Simulation summary

CuGe<sub>4</sub>Zr<sub>2</sub> (space group No. 63) by DFT (r2SCAN) => density 7.39 g/cm³, energy above competing phases -5 meV/atom, cohesive energy 4.96 eV/atom, states at Fermi level 0.27 per eV per atom